Calculated properties

Formula & Symmetry & System & Theory & Principal component of A(¹⁷O) with the smallest absolute value [MHz] & Principal component of A(¹⁷O) with the second-largest magnitude [MHz] & Oxygen-17 hyperfine interaction tensor eigenvalue farthest from zero [MHz] & Core correction A$_{1c}$ to the ¹⁷O Fermi-contact hyperfine coupling [MHz] \\
\hline
monoclinic HfO$_{2}$ & - & substitutional Tc on the Hf site, charge +1, spin 1, about C1 symmetry, nucleus: O with 1 Tc at 2.06 Å and 3 Hf at 2.17 to 2.28 Å, 2.06 Å from the atom with the most spin & HSE06 & -1.38 & 4.91 & -7.84 & 1.47 \\
α-Al2O3 & R-3c & Ca on Al's site, charge +1, spin 1, about C1 symmetry, nucleus: O with 3 Al at 1.86 to 1.95 Å, 1 O at 2.14 Å and 1 Ca at 2.16 Å, 2.14 Å from the atom with the most spin & HSE06 & 3.28 & 3.52 & -105 & 30.2 \\